{"compound": "bare Mo(110)", "system": "band of the scissor of CH2 bonded to C and three Mo (one mode per cell) at the reacting site before the step Et* + H* → C2H6 (earlier: C2H6 dissociates at a bond to H), 1.1 nm² cell", "method": "r2SCAN+rVV10", "remark": "not checked against measurements", "IR intensity per cell from the dynamic dipole normal to the surface [km/mol]": 0.7}
{"compound": "a-SiO2 with 4.1 surface OH sites per nm²", "system": "band of the scissor of CH2 bonded to C and N (2 modes per cell) at the reacting site after the step O-H* + SiMe3(NC4H8) → O-SiMe2(NC4H8)* + CH4, 1.5 nm² cell", "method": "r2SCAN+rVV10", "remark": "not checked against measurements; one small patch, and a learned potential made the glass; the product may have lower forms", "IR intensity per cell from the dynamic dipole normal to the surface [km/mol]": 0.7}
{"compound": "Si(100)-(2×1):H,NH2 (one of each per dimer, NH2 at the same end of every dimer in a row)", "system": "band of the Si-N stretch of NH bonded to Hf and Si (one mode per cell) at the reacting site after the step N-H* + Hf(NEtMe)4 → N-Hf(NEtMe)3* + HNEtMe, 1.2 nm² cell", "method": "rev-vdW-DF2", "remark": "not checked against measurements; the product may have lower forms", "IR intensity per cell from the dynamic dipole normal to the surface [km/mol]": 68}
{"compound": "amorphous Si3N4 surface terminated with 4.3 NH2 and 4.3 NH groups per nm²", "system": "band of the antisymmetric N-H stretch of NH2 bonded to Si (the lower in wavenumber of 2 such; one mode per cell) at the reacting site after the step N-H* + SiMe3(NMe2) → N-SiMe3* + HNMe2, 1.2 nm² cell", "method": "r2SCAN+rVV10", "remark": "not checked against measurements; one small patch, and a learned potential made the glass; the product may have lower forms", "IR intensity per cell from the dynamic dipole normal to the surface [km/mol]": 0.1}
{"compound": "hexagonal La2O3(0001) hydroxylated to 10.0 OH groups per nm²", "system": "band of the bend of OH bonded to three La (the highest in wavenumber of 3 such; one mode per cell) at the reacting site after the step O-HfCl3* + H2O → O-HfCl2(OH)* + HCl (earlier: HfCl4 binds at O-H and loses Cl as HCl), 1.2 nm² cell", "method": "r2SCAN+rVV10", "remark": "not checked against measurements; one of several forms of this termination; the product may have lower forms", "IR intensity per cell from the dynamic dipole normal to the surface [km/mol]": 0.2}
{"compound": "clean Al(111)", "system": "band of the skeletal bend at C bonded to Mo and O (mixed with the skeletal bend at Mo bonded to three Al and five C; the 4th highest in wavenumber of 4 such; one mode per cell) at the reacting site after the step Mo(CO)6 → Mo(CO)5* + CO*, 1.1 nm² cell", "method": "r2SCAN+rVV10", "remark": "not checked against measurements; the product may have lower forms", "IR intensity per cell from the dynamic dipole normal to the surface [km/mol]": 0.0}
{"compound": "a-InGaZnO4 with 6.9 surface OH sites per nm²", "system": "band of the O-H stretch of hydrogen-bonded OH bonded to Ga and In (one mode per cell) at the reacting site before the step O-H* + MoO2Cl2 → O-MoO2Cl* + HCl, 1.2 nm² cell", "method": "GGA-PBEsol", "remark": "not checked against measurements; one small patch, and a learned potential made the glass", "IR intensity per cell from the dynamic dipole normal to the surface [km/mol]": 8.9}
{"compound": "hydroxylated α-Al2O3(0001), with 15.3 bridging OH per nm²", "system": "band of the bend of OH bonded to two Al (the 3rd highest in wavenumber of 3 such; one mode per cell) at the reacting site before the step O-H* + Si(nPr)Cl3 → O-Si(nPr)Cl2* + HCl, 1.4 nm² cell", "method": "GGA-PBEsol", "remark": "not checked against measurements; less sure, as it couples to atoms that were held", "IR intensity per cell from the dynamic dipole normal to the surface [km/mol]": 7.6}
{"compound": "clean Ru(0001)", "system": "band of the rock of CH3 bonded to In (the higher in wavenumber of 2 such; one mode per cell) at the reacting site after the step InMe3 → InMe2* + Me*, 1.0 nm² cell", "method": "rev-vdW-DF2", "remark": "not checked against measurements; the product may have lower forms", "IR intensity per cell from the dynamic dipole normal to the surface [km/mol]": 22}
{"compound": "clean Ag(111)", "system": "band of the antisymmetric Ag-N stretch of N bonded to two Ag and two C (mixed with the torsion of CH3 bonded to N; skeletal bend at N bonded to two Ag and two C; one mode per cell) at the reacting site after the step SiMe3(NMe2) → SiMe3* + NMe2*, 1.2 nm² cell", "method": "rev-vdW-DF2", "remark": "not checked against measurements; the product may have lower forms", "IR intensity per cell from the dynamic dipole normal to the surface [km/mol]": 0.0}
{"compound": "clean Ir(111)", "system": "band of the antisymmetric C-H stretch of CH3 bonded to Ir (2 modes per cell) at the reacting site after the step GaMe3 → GaMe2* + Me*, 1.0 nm² cell", "method": "rev-vdW-DF2", "remark": "not checked against measurements; the product may have lower forms", "IR intensity per cell from the dynamic dipole normal to the surface [km/mol]": 0.0}
{"compound": "W(110) bearing 0.5 ML O at threefold hollow sites in a (2×1) arrangement", "system": "band of the rock of CH3 bonded to Si (mixed with the antisymmetric Si-C stretch of CH3 bonded to Si; the 2nd highest in wavenumber of 3 such; 2 modes per cell) at the reacting site after the step SiMe3(NMe2) → SiMe3* + NMe2*, 1.1 nm² cell", "method": "r2SCAN+rVV10", "remark": "not checked against measurements; the product may have lower forms", "IR intensity per cell from the dynamic dipole normal to the surface [km/mol]": 7.1}
{"compound": "aminated monoclinic HfO2(001), with 3.8 bridging NH2 and 3.8 bridging OH per nm²", "system": "band of the bend of NH bonded to three Hf (mixed with the twist of NH2 bonded to two Hf; bend of OH bonded to three Hf; the lower in wavenumber of 2 such; 2 modes per cell) at the reacting site after the step N-H* + HfCl4 → N-HfCl3* + HCl, 1.1 nm² cell", "method": "GGA-PBEsol", "remark": "not checked against measurements; the product may have lower forms", "IR intensity per cell from the dynamic dipole normal to the surface [km/mol]": 26}
{"compound": "bare Cu2O(111)", "system": "band of the Hf-Cl stretch of Cl bonded to Hf (mixed with the Cu-O stretch of O bonded to three Cu and Hf; one mode per cell) at the reacting site after the step HfCl4 → HfCl3* + Cl*, 1.2 nm² cell", "method": "GGA-PBEsol", "remark": "not checked against measurements; another termination may be more stable; the product may have lower forms; less sure, as it couples to atoms that were held", "IR intensity per cell from the dynamic dipole normal to the surface [km/mol]": 47}
{"compound": "Ge(111), with one H on each top Ge atom", "system": "band of the antisymmetric C-H stretch of CH3 bonded to Si (6 modes per cell) at the reacting site after the step Ge-H* + SiMe3(NMe2) → Ge-SiMe3* + HNMe2, 1.2 nm² cell", "method": "rev-vdW-DF2", "remark": "not checked against measurements; the product may have lower forms", "IR intensity per cell from the dynamic dipole normal to the surface [km/mol]": 13}
{"compound": "AlN(10-10) slab with a single H adsorbed on every top-layer N and a single OH on every top-layer Al", "system": "band of the Si-O stretch of O bonded to Al and Si (mixed with the Al-O stretch of O bonded to Al and Si; one mode per cell) at the reacting site after the step O-H* + SiMe3(NMe2) → O-SiMe3* + HNMe2, 0.9 nm² cell", "method": "GGA-PBEsol", "remark": "not checked against measurements; the product may have lower forms", "IR intensity per cell from the dynamic dipole normal to the surface [km/mol]": 230}
{"compound": "Si0.5Ge0.5(100) surface with OH on the dimer Si and H on the dimer Ge, in a zigzag pattern along each row", "system": "band of the O-H stretch of weakly hydrogen-bonded OH bonded to Si (2 modes per cell) at the reacting site after the step O-H* + SiMe3(NMe2) → O-SiMe3* + HNMe2, 1.2 nm² cell", "method": "GGA-PBEsol", "remark": "not checked against measurements; one random arrangement of the alloy; the product may have lower forms", "IR intensity per cell from the dynamic dipole normal to the surface [km/mol]": 59}